DFT results

r2SCAN+rVV10 run on P21/c monoclinic phase of HfO2 with Si dopants on 6.25% of cation sites and Sn co-dopants on 6.25%, cell and ions relaxed to zero stress, single Hf28Si2Sn2O64 SQS cell finished: effective coordination number of Si = 4.9, mean bond length of Si = 1.782 Å, effective coordination number of Hf = 6.4, mean bond length of Hf = 2.110 Å, effective coordination number of Sn = 6.3, mean bond length of Sn = 2.087 Å